LAK on r2SCAN geometries predicts that an O atom (bonded to 1 Ga and 2 Zn; to 2 Ga and 2 Zn without the defect; 2.97 Å from the defect) at interstitial H (charge +1; as a hydroxyl; nearest metals In at 2.6 Å, Zn at 2.6 Å, In at 2.6 Å, Ga at 2.7 Å and Zn at 2.9 Å) in amorphous InGaZnO4 (cooled at 3 K/ps) (remark: such values missed their lab check; a learned potential made the glass; includes a lasting rearrangement of the glass) has an electric quadrupole coupling constant C_Q of the O-17 nucleus of 2.85 MHz. optB88-vdW//r2SCAN+rVV10 predicts that the reaction Ru(EtCp)2 → Ru(EtCp)* + EtCp* (Ru(EtCp)2 = bis(ethylcyclopentadienyl)ruthenium) at a full inhibitor layer of butylphosphonic acid (bound by BuPO3H2 → PC4H10O3* + ½ H2; 5.4 per nm²) on clean copper (111) surface (1.48 nm² cell) (remark: not checked against measurements; a surface atom is drawn up, over an unknown barrier; from a constrained structure, not a true saddle) has an apparent activation energy relative to the separated reactants of 3.62 eV, a transition-state energy relative to the adsorbed state of 4.43 eV and a change in transition-state energy on inhibition, inhibited minus uninhibited, most favourable site on each surface of 3.84 eV. PBEsol ΔSCF on r2SCAN+rVV10 geometries predicts that a surface Zr atom (bonded to 6 O, and to O of the adsorbate; 1.0 Å below the adsorbate-free surface's top heavy atom; one of 2 alike) beside intact adsorbed hexafluoroacetylacetone (enol) on clean m-ZrO2(-111) (coverage 0.75 per nm²) (remark: its lab check passed, but had no case like this; at best metastable, as a reacted form is lower; less sure for a transition metal in a compound) has a Zr 3d5/2 BE shift from the substrate signal of 0.11 eV. r²SCAN predicts that 4H-SiC (P63mc) doped with nitrogen to 3.0×10²¹ cm⁻³ (6.25% of the carbon sites) (periodic array of neutral dopants, site beside 4 Si (quasi-cubic), at the undoped r2SCAN lattice, a competing form, moved to the site beside 4 Si (hexagonal), site symmetry 3m) (remark: not checked against measurements) has an energy relative to the preferred configuration with 3m site symmetry of 0.05 eV, a mean nearest-neighbour distance of nitrogen of 1.922 Å, a shortest distance from N to an atom in its first coordination shell of 1.908 Å, a longest bond length around N of 1.927 Å and a magnitude of the N off-centring from the lattice site of 0.00 Å. r2SCAN+rVV10 gives the band of the O-H stretch of hydrogen-bonded OH bonded to Si (mixed with the N-H stretch of hydrogen-bonded NH bonded to two Si; the lower in wavenumber of 2 such; one mode per cell) on amorphous Si2N2O with 1.7 NH2, 3.4 OH and 3.4 NH per nm² (1.2 nm² cell) (remark: such values missed their lab check in r2SCAN+rVV10; one small patch, and a learned potential made the glass; rough for a hydrogen-bonded group) an anharmonic vibrational frequency in the Morse approximation of 3375 cm⁻¹. rev-vdW-DF2 predicts that the reaction Ti(N(CH3)2)(NH2)(Cp)* → Ti(HN(CH3)2)Cp(NH)* on N/Ti-terminated TiN(100) (remark: this method puts whole depositions too far uphill) has a ΔE_rxn (species adsorbed separately) of 1.13 eV. RPBE predicts that substitutional Cu (Cu_Fe) in α-elemental iron (remark: this method missed its lab check) has a relaxation volume ΔV_rel of 3.4 Å3, a strain derivative of the formation energy under tensile biaxial strain in the (110) plane of -42 meV/% and a slope of defect formation energy vs. axial tensile strain, uniaxial stress in the [100] direction of -11 meV/%. ωB97M-V/C-PCM//B3LYP-D4 gives the aqueous oxidation of the Ge-Si bond of GeF3-SiH3 (a cluster model of SiGe) by HO2⁻ (3 further explicit waters, etchant at 1 mol/L, multistep oxidation) (remark: this method missed its lab check; ωB97M-V's barriers for Ge and SiGe are far above those from measured etch rates) a largest free energy barrier at 25 °C measured from the reactants or any preceding minimum of 73.0 kJ mol⁻¹ and a log10 of the reaction rate per bond in 1/s from the Eyring equation at 25 °C with 1 M etchant of 0.0. r2SCAN with HSE06 band edges predicts that a B dopant on an Al site (B_Al) in zinc-blende aluminium arsenide [F-43m, no. 216] (with the pure elements as reservoirs) (remark: not checked against measurements) has a formation energy ΔE_f with the Fermi level at the center of the bandgap of 2.28 eV and a most stable charge state with the Fermi level at midgap of 0.00 e. PBEsol predicts that a Ga2Se3 monolayer in the α-In2Se3 structural family (at +2% biaxial strain, relaxed from a polar start, fourfold metal below and sixfold above) (remark: not checked against measurements) has a cell parameter a of 3.846 Å, a vertical centre-to-centre distance between the highest and lowest atoms of 6.23 Å, a height of the middle anion above the metals' mean of 0.388 Å, an out-of-plane polarization P_2D (positive upward) of -9.990 pC/m, a V(top vacuum) − V(bottom vacuum) of -1.128 V and a mean in-plane 2D stress (positive if tensile) of 2.28 N/m. DD-r2SCAN predicts that Re on Si's site in alpha-quartz SiO2 [P3221] (in its lowest form at each charge) (remark: the supercell may bias an open shell's anisotropy; not checked against measurements) has a dE_f/dε for biaxial strain in the (001) plane, tension positive, q = 0 of -15 meV/%, a strain derivative of the defect formation energy for uniaxial stress along [100] (tensile strain positive), charge state 0, minimum over defect orientations of -19 meV/% and a strain sensitivity of the defect formation energy under [100] uniaxial tensile stress, signed maximum over orientations (q = 0) of 2 meV/%. ωB97M-V//r2SCAN+rVV10 predicts that octafluorocyclobutane adsorbed on β-Si3N4(0001) with 6.0 F and 6.0 NH per nm² (coverage 0.67 per nm², intact) (remark: not checked against measurements) has an E_ads (negative for stable adsorption) of -0.50 eV. HISS + one-dimensional multiphonon theory with HSE06 coupling predicts that a complex of a Nb dopant on a Hf site and a missing O atom (Nb_Hf–v_O) in m-hafnium(IV) oxide (on the O site with 3 Hf neighbours at a mean 2.08 Å, net spin 1 μB at charge +2 and 0 μB at charge +1) (remark: a lower electronic state was found; from an extrapolated curve; other routes probably dominate; depends on where the coupling is taken; such values missed their lab check badly, and real capture can be far faster) has an electron capture cross-section σ_n at 300 K via direct multiphonon emission, defect charge q = +2 before capture of 2.1e-16 cm². rev-vdW-DF2 gives Al/Co-terminated CoAl(110) with adsorbed C2H2 a change in zero-point energy upon adsorption of 0.08 eV, a total net Bader charge summed over the adsorbate atoms of -1.30 e, a ΔΦ upon adsorption (1 adsorbate per 0.91 nm²) of -0.41 eV and a largest harmonic frequency of the adsorbed species of 2996 cm⁻¹. DD-PBE0 on HSE06 geometries predicts that the Ge self-interstitial (Ge_i) in diamond-cubic germanium [Fd-3m, no. 227] (at the measured lattice, charge +1, spin 1/2, about Cs symmetry, nucleus: Ge with 4 Ge at 2.41 to 2.45 Å, 2.41 Å from the atom with the most spin) (remark: this charge is never the stable one) has a Voronoi spin population of the atom of 0.051 electrons. harmonic transition-state theory on r2SCAN+rVV10//rev-vdW-DF2 gives the decomposition of surface-bound CH2CO to surface-bound CHCO and hydrogen adatom on Rh(111) (remark: the same calculation in rev-vdW-DF2 missed its lab check on barriers; the slab's lower magnetic state isn't used) a log10 of the forward rate constant in s⁻¹ at 200 °C of 8.9, a log10 of the forward rate constant in s⁻¹ at 300 °C of 9.7, a log10 of the forward rate constant in s⁻¹ at 400 °C of 10.3, a log10 of the reverse rate constant in s⁻¹ at 300 °C, per site at unit coverages of 6.8 and a log10 of the reactive uptake coefficient per gas-surface collision at T = 300 °C of 0.0.